Computed values

formula, case, theory, remark, result
an N dangling bond (backed by three Ga) with O in place of the N near the interface of HfO2 on GaN(0001), "1.3 Å into the GaN from interface 2, the N face, (000-1), of GaN against HfO2", HISS, one site in one model; not checked against measurements, "passivation energy with atoms taken from or released to O2 and N2 molecules, EF at mid-gap of GaN (negative exothermic) -4.05 eV"
N dangling bond (backed by two Si) with O in place of the N near the interface of Si2N2O on Si(001), "d_int = 0.4 Å (in a-Si2N2O, from interface #1)", HISS, one site in one model; not checked against measurements, "E_pass with O2 and N2 molecules, EF at midgap of Si, negative means exothermic -3.29 eV"